NiMg7O8 in #123; r2SCAN+U; highest magnetic moment on any atom 1.66 Bohr magnetons; magnetization 0.00 T; energetic preference for ferromagnetism over the lowest-lying alternative ordering -94 meV per magnetic atom
MnMg3Te4 in #215; r2SCAN; highest magnetic moment on any atom 4.43 Bohr magnetons; magnetization 0.00 T; energetic preference for ferromagnetism over the lowest-lying alternative ordering -4 meV per magnetic atom
Ru3CoSc4 in #139; r2SCAN; highest magnetic moment on any atom 1.32 Bohr magnetons; magnetization 0.00 T; Fermi-level spin polarization magnitude 0.00 %; energetic preference for ferromagnetism over the lowest-lying alternative ordering -81 meV per magnetic atom
CoRu2S4 in R3m; r2SCAN (remark: the magnetic order is undecided); highest magnetic moment on any atom 2.14 Bohr magnetons; magnetization 0.00 T; Fermi-level spin polarization magnitude 0.00 %
Fe4NiLi3O8 in #1; r2SCAN+U; highest magnetic moment on any atom 3.91 Bohr magnetons; magnetization 0.00 T; energetic preference for ferromagnetism over the lowest-lying alternative ordering -122 meV per magnetic atom
FeCu3La2Sr2O10 in #55; r2SCAN+U; highest magnetic moment on any atom 3.82 Bohr magnetons; magnetization 0.00 T; Fermi-level spin polarization magnitude 0.00 %; energetic preference for ferromagnetism over the lowest-lying alternative ordering -137 meV per magnetic atom
Fe4CoAl in P4/mmm; r2SCAN; highest magnetic moment on any atom 2.91 Bohr magnetons; magnetization 1.97 T; Fermi-level spin polarization magnitude 47 %; energetic preference for ferromagnetism over the lowest-lying alternative ordering 5 meV per magnetic atom
In3Ca9O2 in #164; r2SCAN (remark: the magnetic order is undecided); highest magnetic moment on any atom 0.15 Bohr magnetons; magnetization 0.01 T